Task: estimate the PET-OMat-S (machine-learned potential) result for VMnFeGa in F-43m.
Answer: speed of sound (longitudinal, polycrystalline) 6.307 km s⁻¹, isotropic aggregate VS 3.434 km s⁻¹ and Debye temperature ΘD from the average sound velocity 498.1 K

Q: What does DFT-HSE06 give for PtPd5(100) in C2/m (6.7 Å film)?
A: The DOS within ~0.2 eV of EF is 0.928 states/eV per atom.

Q: What does DFT-r2SCAN give for Mo(Zr) in m-ZrO2 (1 in 8)?
A: The net spin magnetisation per cell is 2 μ_B.

Task: estimate the DFT-HSE06 result for H2InPO5(100) in P-1 (10.4 Å film).
Answer: surface energy σ 0.9 J/m2